Calculated properties

Formula & Space group & System & Theory & Remark & Result \\
\hline
DyGa & Cmcm & (010) surface & r2SCAN & on (010), N next to Dy, H to Dy and Ga & barrier to splitting adsorbed NH3 in r2SCAN 0.82 eV; energy of NH3's fragments side by side in r2SCAN -1.38 eV; transition-state energy for splitting NH3 in r2SCAN -0.129 eV \\
Hf2CBi & P63/mmc & (11-20) surface & r2SCAN & on (11−20), next to Hf & barrier to splitting adsorbed NH3 in r2SCAN 0.54 eV; transition-state energy for splitting NH3 in r2SCAN -0.784 eV \\
orthorhombic Ni₂Co(110) surface & Immm & - & r2SCAN & on (110), N next to Co and Ni, H to Ni & barrier to splitting adsorbed NH3 in r2SCAN 1.23 eV; barrier to splitting gaseous NH3 in r2SCAN 0.37 eV; transition-state energy for splitting NH3 in r2SCAN 0.367 eV \\
orthorhombic Ca₂Li₃(111) surface & Fdd2 & - & r2SCAN & on the Li2Ca side of (111), N next to Ca and Li, H to Ca & barrier to splitting adsorbed NH3 in r2SCAN 0.91 eV; barrier to splitting gaseous NH3 in r2SCAN 0.10 eV; transition-state energy for splitting NH3 in r2SCAN 0.095 eV \\
rocksalt LaP(100) surface & Fm3̄m & - & r2SCAN & on (100), nearest to La and P & barrier to splitting adsorbed NH3 in r2SCAN 1.15 eV; barrier to splitting gaseous NH3 in r2SCAN 0.47 eV; energy of NH3's fragments side by side in r2SCAN 0.40 eV; transition-state energy for splitting NH3 in r2SCAN 0.472 eV \\
monoclinic Fe₂ZrP₁₂(101̄) surface & C2/c & - & r2SCAN & on (10−1), next to P & barrier to splitting adsorbed NH3 in r2SCAN 0.74 eV; energy of NH3's fragments side by side in r2SCAN -0.62 eV; transition-state energy for splitting NH3 in r2SCAN -0.079 eV \\
Mg17Al11Sn & Cm & (110) surface & r2SCAN & on the MgAl side of (110), next to Mg & barrier to splitting adsorbed NH3 in r2SCAN 1.32 eV; barrier to splitting gaseous NH3 in r2SCAN 0.41 eV; energy of NH3's fragments side by side in r2SCAN -1.42 eV; transition-state energy for splitting NH3 in r2SCAN 0.406 eV \\
Ti3NbIn2 & Cmmm & (010) surface & r2SCAN & on the Ti2NbIn side of (010), N next to Nb and Ti, H to Ti & barrier to splitting adsorbed NH3 in r2SCAN 0.49 eV; transition-state energy for splitting NH3 in r2SCAN -0.597 eV \\